Computed values

CaPb4Te5 (I4/m) / TM / effective mass of electrons: 0.21 mₑ
Cs2O2Pb (P-1) / DFT (PBEsol) / effective mass of electrons: 0.77 mₑ